[MS2] In4Al2As5P (P1) (remark: doubtful: it includes the strain energy of another functional's geometry): enthalpy of mixing ΔH_mix from the Cm end members In6As5P and Al6As5P = 3.673 meV atom⁻¹